Computed values

| Compound | Space group | Case | Method | Remark | Result |
|---|---|---|---|---|---|
| gas-phase ion-pair formation e⁻ + GaH3(thf) → GaH2(thf)⁺ + H⁻ + e⁻ | - | thf: tetrahydrofuran | PBE0-D3(BJ)//ωB97X-D3(BJ) | not checked against measurements | thermodynamic threshold (T = 0 K) 8.06 eV |
| wurtzite-type CoO(0001) surface with a bridging OH coverage of 5.7 nm⁻² (model of the native oxide of Co) | - | reaction [C2H3O2]* + MoO2Cl2 → Cl* + [C2H3O2]MoO2Cl* at a full inhibitor layer of acetic acid (bound by AcOH + OH* → C2H3O2* + H2O; 5.7 per nm²), less one molecule per cell,, supercell area 1.40 nm², p_gas = 10 Pa | transition-state theory on r2SCAN+rVV10 | not checked against measurements; from a constrained structure, not a true saddle; with estimated vibrations | base-10 logarithm of the Arrhenius A factor for reaction from the adsorbed precursor state in s⁻¹ at 400 °C 13.2; log10 k_fwd (k_fwd in s⁻¹, adsorbed reactant) at 400 °C 3.5 |
| Cu(111) (clean surface) | - | reaction [C4H10O3P]* + Ru(tmm)(CO)3 → [C4H10O3P]Ru(tmm)(CO)2* + CO (Ru(tmm)(CO)3 = tricarbonyl(trimethylenemethane)ruthenium) at a full inhibitor layer of butylphosphonic acid (bound by BuPO3H2 → PC4H10O3* + ½ H2; 5.4 per nm²), less one molecule per cell,, supercell area 1.48 nm², p_gas = 10 Pa | transition-state theory on r2SCAN+rVV10 | not checked against measurements; from a constrained structure, not a true saddle; the products lie above the transition state; the reference layer relaxed to a lower form; the top may be a constrained point on the way into the layer; with estimated vibrations | base-10 logarithm of the per-site net rate in s⁻¹ at 150 °C, assuming no competing reactions -35.5; base-10 logarithm of the per-site net rate in s⁻¹ at 250 °C, assuming no competing reactions -28.6; base-10 logarithm of the per-site net rate in s⁻¹ at 350 °C, assuming no competing reactions -24.0 |
| RuCp2 adsorbed on fluorinated α-Al2O3(0001), with 15.3 bridging F per nm² | - | undissociated, 0.73 molecules/nm² | r2SCAN+rVV10 | not checked against measurements | binding energy to the surface (negative if bound) -0.42 eV |
| atomic Cl on the bare rutile TiO2(110) surface | - | coverage of 0.87 × 10¹⁴ cm⁻² | r2SCAN+rVV10 | a self-trapped state could be lower; the gap nearly closes, so it's sensitive to the cell and method; a bond of the surface opens | adsorbate charge state from Bader charge analysis (net charge, electron gain negative) -0.50 e; ΔE_vac on adsorption 0.53 eV; magnitude of the net Hirshfeld spin moment on the adsorbate 0.02 μB |
| dissociation of adsorbed (CH3)3CNH2 into (CH3)3CNH* and H* on Si-terminated Mo3Si(110) | - | - | harmonic transition-state theory on RPBE//rev-vdW-DF2 | - | 200 °C forward rate constant, log10(k/s⁻¹) 1.3; 300 °C forward rate constant, log10(k/s⁻¹) 3.4; 400 °C forward rate constant, log10(k/s⁻¹) 5.0; log10 of the reverse rate coefficient in s⁻¹ per surface site at 300 °C, for unit coverages of the reacting species 4.8; reactive sticking coefficient at 300 °C (log10) -12.4 |
| Sc3RuC4 | C2/m | r2SCAN-optimized geometry with lattice parameters b < c < a | r2SCAN + Boltzmann transport with a constant mean free path | this method missed its lab check; the mean Hall coefficient's sign depends on the scattering that is assumed; the bands' parts of the mean Hall coefficient nearly cancel, so unequal scattering could change even its sign; so anisotropic that a polycrystal's value can lie far from the mean | directionally averaged low-field Hall coefficient R0 at T = 295 K -1.32 ×10⁻¹⁰ m³/C |
| gas-phase ligand-exchange reaction SnCl4 + SiH3N(CH3)2 → Sn(N(CH3)2)Cl3 + SiH3Cl | - | - | transition-state theory with Eckart tunneling on ωB97M-V//ωB97X-D3(BJ) | not checked against measurements | log10 of the per-collision reaction probability at 100 °C in the high-pressure limit -10.9; log10 of the per-collision reaction probability at 200 °C in the high-pressure limit -9.9; log10 of the per-collision reaction probability at 300 °C in the high-pressure limit -9.3; log10 of the per-collision reaction probability at 400 °C in the high-pressure limit -8.8 |